When CaAuC2 (space group Amm2) (on the lattice of CaNiC2) is calculated with r²SCAN, the nearest-neighbor distance averaged over all atoms is 1.793 angstrom and the average nearest-neighbor distance at the 4-coordinate Au site is 1.979 angstrom.
When Ti3O (space group R-3c) (on the lattice of Zr3O) is calculated with r²SCAN, the nearest-neighbor distance averaged over all atoms is 2.222 angstrom and the average nearest-neighbor distance at the 2-coordinate Ti site is 2.222 angstrom.
We ran GGA-PBEsol on ordered In0.5Ga0.5Bi (space group Pmm2) (on the lattice of InGaSb2) and found that its nearest-neighbor distance averaged over all atoms is 3.005 angstrom and its average nearest-neighbor distance at the 6-coordinate Bi site is 3.048 angstrom.
We ran r²SCAN on LaAgO3 (space group R-3c) (on the lattice of LaCuO3) and found that its nearest-neighbor distance averaged over all atoms is 2.042 angstrom and its average nearest-neighbor distance at the 6-coordinate Ag site is 1.980 angstrom.
We ran r²SCAN on Pd2InHf (space group P4/mmm) (on the lattice of Pd2InAl) and found that its nearest-neighbor distance averaged over all atoms is 2.742 angstrom and its average nearest-neighbor distance at the 8-coordinate Hf site is 2.751 angstrom.
We ran r²SCAN on KBeAs (space group P-6m2) (on the lattice of KBeP) and found that its nearest-neighbor distance averaged over all atoms is 2.559 angstrom and its average nearest-neighbor distance at the 3-coordinate As site is 2.156 angstrom.
We ran r²SCAN on FeRu3Al4 (space group P4/mmm) (on the lattice of FeNi3Al4) and found that its nearest-neighbor distance averaged over all atoms is 2.464 angstrom and its average nearest-neighbor distance at the 8-coordinate Ru site is 2.489 angstrom.
When ordered PbS0.25Se0.5Te0.25 (space group P4/mmm) (+1% biaxial strain in the (001) plane, other dimensions held) is calculated with r²SCAN, the nearest-neighbor distance averaged over all atoms is 3.040 angstrom, the shortest Te–neighbor distance in the first coordination shell is 3.150 angstrom and the maximum first-shell bond length around tellurium is 3.272 angstrom.
We ran HSE on bismuth niobate (space group C2) (on the lattice of BiVO4) and found that its nearest-neighbor distance averaged over all atoms is 1.884 angstrom and its average nearest-neighbor distance at the 4-coordinate Nb site is 1.840 angstrom.
We ran r²SCAN on PtCd3 (space group Pmmm) (on the lattice of PtAu3) and found that its nearest-neighbor distance averaged over all atoms is 2.825 angstrom and its average nearest-neighbor distance at the 12-coordinate Cd site is 2.890 angstrom.
When AgCuAl2Te4 (space group I-4) (+3% biaxial strain in the (100) plane, other dimensions held) is calculated with r²SCAN, the nearest-neighbor distance averaged over all atoms is 2.687 angstrom, the shortest Te–neighbor distance in the first coordination shell is 2.657 angstrom and the maximum first-shell bond length around tellurium is 2.831 angstrom.
We ran r²SCAN on FrCoF6 (space group R-3) (on the lattice of FrRhF6) and found that its nearest-neighbor distance averaged over all atoms is 1.933 angstrom and its average nearest-neighbor distance at the 6-coordinate Co site is 1.751 angstrom.
We ran r²SCAN on elpasolite cesium sodium indium chloride (on the lattice of Cs2AgInCl6) and found that its nearest-neighbor distance averaged over all atoms is 2.783 angstrom and its average nearest-neighbor distance at the 6-coordinate Na site is 2.736 angstrom.
We ran r²SCAN on gold(I) chloride (space group I41/amd) (+3% biaxial strain in the (001) plane) (remark: doubtful) and found that its nearest-neighbor distance averaged over all atoms is 2.306 angstrom, its shortest Au–neighbor distance in the first coordination shell is 2.306 angstrom and its maximum first-shell bond length around gold is 2.306 angstrom.
We ran r²SCAN on Si7C (space group P-4m2) (+1% biaxial strain in the (001) plane, other dimensions held) and found that its nearest-neighbor distance averaged over all atoms is 2.233 angstrom, its shortest Si–neighbor distance in the first coordination shell is 2.094 angstrom and its maximum first-shell bond length around silicon is 2.320 angstrom.
We ran r²SCAN on MnCoPtNi (space group Pmmm) (+1.5% biaxial strain in the (001) plane, other dimensions held) and found that its nearest-neighbor distance averaged over all atoms is 2.636 angstrom, its shortest Co–neighbor distance in the first coordination shell is 2.636 angstrom and its maximum first-shell bond length around cobalt is 2.694 angstrom.